First-principles data

ordered Hf$_{0.5}$Zr$_{0.5}$O$_{2}$ (space group No. 7), pair made of a W-on-Hf substitution and an Al-on-Hf substitution, polar orthorhombic phase, Hf and Zr in alternate (001) planes, charge -2, spin 3/2, about C1 symmetry, nucleus: O with 1 Zr at 2.11 Å, 1 W at 2.13 Å and 1 Hf at 2.14 Å, 2.13 Å from the atom with the most spin
functional: DD-PBE0 on HSE06 geometries
¹⁷O isotropic hyperfine coupling constant: 1.72 MHz
anisotropic part b of the ¹⁷O hyperfine interaction (A∥ = a$_{iso}$ + 2b): 1.62 MHz
local spin population from Voronoi analysis: 0.096 electrons

hafnium dioxide (HfO$_{2}$) (space group No. 29), pair made of a N-on-O substitution and a N-on-O substitution, charge -1, spin 1/2, on the O site with 3 Hf at a mean 2.10 Å and the O site with 4 Hf at a mean 2.18 Å, about C1 symmetry, nucleus: O with 3 Hf at 2.02 to 2.16 Å, 2.71 Å from the atom with the most spin
functional: DD-PBE0 on HSE06 geometries
remark: this charge is never the stable one; the electron may be partly the host's own
¹⁷O isotropic hyperfine coupling constant: -8.88 MHz
anisotropic part b of the ¹⁷O hyperfine interaction (A∥ = a$_{iso}$ + 2b): -5.34 MHz
¹⁷O quadrupole coupling constant: 1.83 MHz
local spin population from Voronoi analysis: 0.030 electrons

alpha-aluminium oxide, pair made of H in an interstitial position and a Hf-on-Al substitution, charge -1, spin 1/2, about C1 symmetry, nucleus: O with 4 Al at 1.84 to 1.98 Å, 3.2 Å from the atom with the most spin
functional: r2SCAN on HSE06 geometries
remark: in a test radical the isotropic part was over 25% off the all-electron value
¹⁷O isotropic hyperfine coupling constant: -32.6 MHz
anisotropic part b of the ¹⁷O hyperfine interaction (A∥ = a$_{iso}$ + 2b): -2.31 MHz

monoclinic zirconium oxide (space group No. 14), pair made of an Y-on-Zr substitution and a Ta-on-Zr substitution, charge -1, spin 1/2, about C1 symmetry, nucleus: O with 3 Zr at 2.12 to 2.30 Å and 1 Ta at 2.19 Å, 2.19 Å from the atom with the most spin
functional: HSE06
¹⁷O isotropic hyperfine coupling constant: 0.54 MHz
anisotropic part b of the ¹⁷O hyperfine interaction (A∥ = a$_{iso}$ + 2b): -3.67 MHz
¹⁷O quadrupole coupling constant: -1.14 MHz
nuclear quadrupole coupling asymmetry η: 0.86
local spin population from Voronoi analysis: 0.037 electrons
atomic p spin population ρ$_{p}$ (PAW sphere): 0.007 electrons